crystal	space group	system	method	remark	result
Sc4Al3GaO12	No. 146	-	DFT (PBEsol)	doubtful	harmonic average of the effective mass of holes over crystal directions 1.892 m_0
RuCuAl4	No. 166	-	PET-OMat-S (machine-learned potential)	without LO-TO splitting	highest optical phonon frequency at Γ 306 1/cm
TiNiGe	No. 62	(100) facet, 6.2 Å thick film	DFT (PBEsol)	-	⟨d_NN⟩ 2.349 angstrom; z_max − z_min of the slab's atomic positions 5.329 angstrom; closest atom–atom distance 2.258 angstrom
CaHfIrZn	No. 216	(110) facet, 7.0 Å thick film	DFT (PBEsol)	-	γ_surf 1.07 J/m2
MnPdGe	No. 189	(10-10) facet, 4.1 Å thick film	r2SCAN meta-GGA	doubtful: it includes the strain energy of another functional's geometry	γ_surf 1.22 J/m2
Sn2GeSiO8	No. 6	-	DFT (PBEsol)	-	harmonic average of the effective mass of holes over crystal directions 1.528 m_0; arithmetic mean of the Voigt and Reuss shear moduli 111.9 GPa; Hill-averaged Young's modulus 286.9 GPa; Poisson's ratio (Voigt–Reuss–Hill average) 0.282; longitudinal wave velocity of the polycrystalline aggregate 7.701 km/s; transverse sound velocity v_t of the polycrystalline aggregate 4.242 km/s
TaW2Mo2C5	No. 156	Mn incorporated on the W sublattice (site 1 of 2), with 16.7% manganese	DFT (PBEsol)	-	density of states N(E) averaged over approximately E_F ± 0.4 eV 0.278 states/eV per atom
1T-SnSSe	-	Br incorporated on the S sublattice, sublattice concentration 1/9	r2SCAN+D3(BJ)	-	cell parameter a 3.763 angstrom; unit-cell edge length c 6.202 angstrom; average bond length at the dopant site (3 nearest neighbors) 2.897 angstrom; per-atom volume change ΔV/V_0 2.958 %
Hf4C3N	No. 166	-	DFT (PBE)	-	density of states N(E) averaged over approximately E_F ± 0.4 eV 0.148 states/eV per atom
W4S3Se4Te	No. 8	-	GFN1-xTB (tight binding)	doubtful: it relaxed to a cell whose proportions differ from the given one's by over 8%	volume per atom 18.2 Å³ per atom
ordered NbAs0.5P0.5	No. 7	(010) facet, 14.3 Å thick film	DFT (PBEsol)	-	γ_surf 2.18 J/m2
wurtzite aluminium phosphide	No. 186	neutral Al vacancy, 36-site supercell, μ_Al at the Al-rich limit	DFT-LDA	doubtful: it includes the strain energy of another functional's geometry	formation enthalpy 5.28 eV